First-principles data

vdW-DF2 run on SiH3 adsorbed on Ru(0001), with a full layer of H in fcc hollows, coverage 0.99 per nm², intact (remark: a bond of the surface opens) finished: min. d(H–Ru), adsorbate H to surface Ru = 1.72 Å